Simulation summary

Q: What does r2SCAN+rVV10 give for triclinic C9H7BrO2 (P1, No. 1)?
A: The C24 is -1.3 GPa, the C25 is 0.5 GPa, the C26 is -0.2 GPa, the C34 is -1.7 GPa, the C35 is -2.6 GPa and the C36 is -1.2 GPa.

Task: estimate the DFT (r2SCAN) result for monoclinic Ag4OF2 (C2/m, No. 12).
Answer: C46 -2.1 GPa

Q: What does DFT (r2SCAN) give for monoclinic SnGe2O6 (C2/c, No. 15)?
A: The C44 is 41.7 GPa, the C55 is 47.7 GPa, the C66 is 65.6 GPa, the C15 is 1.1 GPa, the C25 is -2.8 GPa and the C35 is -3.0 GPa.

Q: What does DFT (r2SCAN) give for Ag4Al7 (P1)?
A: The C24 is 2.1 GPa, the C25 is 3.4 GPa, the C26 is 6.2 GPa, the C34 is -6.2 GPa, the C35 is -9.7 GPa and the C36 is 4.1 GPa.

Q: What does DFT (r2SCAN) give for orthorhombic Na2Mg2FeH8 (Pbam, No. 55)?
A: The C44 is 47.0 GPa, the C55 is 27.8 GPa and the C66 is 27.9 GPa.

Q: What does r2SCAN+U give for CaTi4O8 (C2/m)?
A: The C11 is 275 GPa, the C12 is 67.3 GPa, the C13 is 27.6 GPa, the C22 is 284 GPa, the C23 is 37.8 GPa and the C33 is 110 GPa.

Q: What does DFT (r2SCAN) give for tetragonal Sc2Rh4Pd2B (I4/mmm, No. 139)?
A: The C11 is 325 GPa, the C12 is 113 GPa, the C13 is 147 GPa, the C33 is 276 GPa, the C44 is 80.8 GPa and the C66 is 68.2 GPa.

Q: What does DFT (r2SCAN) give for Pd2AgGa6 (C2/m)?
A: The C46 is 1.2 GPa.

Q: What does DFT (r2SCAN) give for monoclinic NbVWMo2 (P21/m, No. 11)?
A: The C44 is 119 GPa, the C55 is 98.0 GPa, the C66 is 79.3 GPa, the C15 is 29.3 GPa, the C25 is -21.7 GPa and the C35 is -12.0 GPa.

Task: estimate the DFT (r2SCAN) result for Sc6SiTe5 (C2/m).
Answer: C46 10.4 GPa

Q: What does r2SCAN+rVV10 give for monoclinic Cu2Se (dicopper selenide) (C2/m, No. 12)?
A: The C11 is 146 GPa, the C12 is 75.1 GPa, the C13 is 22.5 GPa, the C22 is 113 GPa, the C23 is 20.2 GPa and the C33 is 44.2 GPa.

Task: estimate the DFT (r2SCAN) result for tetragonal V8Ru (I4/mmm, No. 139).
Answer: C11 319 GPa, C12 148 GPa, C13 164 GPa, C33 326 GPa, C44 36.0 GPa and C66 21.2 GPa